Task: estimate the DFT (LDA) result for BaMg₂SbBi in Cm, No. 8.
Answer: computed VBM–CBM gap 0.9 eV